Computed values

| compound | symmetry | theory | result |
|---|---|---|---|
| Ca(OH)2 | P-3m1 | r2SCAN+rVV10 | magnetic moment 0.00 Bohr magnetons per atom |
| TiWO4 | C2/m | r2SCAN | heat of formation -2.69 eV atom⁻¹ |
| NaTiTaO5 | C2/c | r2SCAN+U | ρ_calc 5.10 g cm⁻³; decomposition energy (negative if stable) 47 meV per atom |
| CrAs2O7 | P2_1 | r2SCANh | calculated VBM–CBM gap 1.94 eV |
| BaAuTeF | P4/nmm | r2SCAN+rVV10 | calculated VBM–CBM gap 0.87 eV |
| Mg2NbN3 | C2/c | HSE06 | calculated minimum direct band gap 3.02 eV |
| Bi8B27O36F9 | P1 | r2SCAN+rVV10 | ρ_calc 4.28 g cm⁻³; decomposition energy (negative if stable) 49 meV per atom; atomisation energy per atom 6.10 eV atom⁻¹ |
| BeMoO4 | C222_1 | r2SCAN+U | magnetic moment 0.00 Bohr magnetons per atom |